Calculated properties

## In2GaSbAs2 (space group P3m1), (11-20) surface, 4.4 Å film
GGA-PBE results
E_vac − E_CBM: 3.71 eV